Calculated properties

r²SCAN on HSE06 geometries gives Y(Zr) in HfZrO4 in No. 7 (polar orthorhombic phase, Hf and Zr in alternate (001) planes, charge +1, spin 1, about C1 symmetry, nucleus: O with 2 Hf at 2.06 to 2.34 Å, 1 Zr at 2.18 Å and 1 O at 2.34 Å, 2.93 Å from the atom with the most spin) (remark: a lower, rearranged state exists; in a test radical the isotropic part was over 25% off the all-electron value) a ¹⁷O hyperfine coupling (Axx + Ayy + Azz)/3 of -28.5 MHz and a ¹⁷O anisotropic HFCC A_aniso (A∥ = A_iso + 2A_aniso) of -25.5 MHz.
r²SCAN on HSE06 geometries gives the (v(O) + v(O)) complex in theta-Al2O3 (charge -1, spin 1/2, on the O site with 3 Al at a mean 1.83 Å and the O site with 3 Al at a mean 1.79 Å, about C1 symmetry, nucleus: O with 4 Al at 1.79 to 2.07 Å, 2.07 Å from the atom with the most spin) (remark: in a test radical the isotropic part was over 25% off the all-electron value) a ¹⁷O hyperfine coupling (Axx + Ayy + Azz)/3 of -35.9 MHz and a ¹⁷O anisotropic HFCC A_aniso (A∥ = A_iso + 2A_aniso) of -4.59 MHz.